Calculations on clean C54-TiSi2(001) with adsorbed XeF2 (coverage 0.64 per nm², reacted: split into Xe (on Ti) and 2 × F (on Ti), 2 Xe-F bonds opened) with r²SCAN+rVV10 (remark: the thin slab distorts; the surface is metastable, as it has a lower form) yield a shortest Xe(adsorbate)-Ti(surface) bond length of 3.09 Å and a shortest F(adsorbate)-Ti(surface) bond length of 1.79 Å.